Simulation summary

Q: What does HSE06+D3 give for YLuCl2Br4 [C2]?
A: The lattice constant a is 7.097 Å, the lattice constant b is 11.96 Å, the lattice constant c is 6.973 Å, the density is 3.885 g/cm³, the mean distance to the nearest neighbour is 2.685 Å and the β of the conventional cell is 109.0 °.

Q: What does HSE06 give for Ag2NiGeSe4 [I-4] (opposite spins on successive (110) layers) (remark: doubtful)?
A: The net moment is 0.00 μB/atom.